{"compound": "extra Pt atom in OSG (SiCOH) in which one quarter of the bridges are CH2", "system": "total cell charge 0, mean over cells of the lowest-energy site", "method": "DFT-r2SCAN", "remark": "the glass is a bond-switching model", "QTAIM charge of Pt [e]": -0.55, "total magnetic moment [μB]": 0.0}
{"compound": "wurtzite ZnO", "space_group": "P63mc", "system": "Cu on Zn's site next to S on O's site, in its lowest form at each charge", "method": "DD-r2SCAN", "remark": "its two charges lie on unlike sites or axes; not checked against measurements", "charge-state transition level (2+/1+) referenced to the VBM [eV]": 0.52, "pressure derivative of the (+2/+1) level position above the valence-band maximum [meV/GPa]": -57, "pressure coefficient of E_C − ε(+2/+1) [meV/GPa]": 73}
{"compound": "reaction Zr(OH)3-OZr(OH)3 + HO2⁻ (aq, Zr-O cleavage, anion O-O bond kept, ZrO2 cluster model)", "system": "3 additional explicit waters, etchant concentration 1 mol L⁻¹, via initial coordination of the entering ligand to the metal, not the lowest route located", "method": "PBE0-D3(BJ)/SMD//B3LYP-D4", "remark": "this method missed its lab check; the metal has fewer neighbors than in many solids, so may react far more easily than its film; the metal may hold too few waters; ωB97M-V's barriers on metals are below measured ones; forms with a further bridge, which can be much lower, were left out", "overall free-energy barrier ΔG‡ (25 °C, largest climb from the reactants or any earlier minimum) [kJ/mol]": 32.8}
{"compound": "layered hexagonal (held flat) GaN with Ca on 12.5% of the cation sites and Sn on 12.5% of the cation sites", "system": "stress-free, one quasi-random Ga36Ca6Sn6N48 cell", "method": "r2SCAN+rVV10", "volume per cation site [Å3]": 24.10, "c/a axial ratio": 1.366}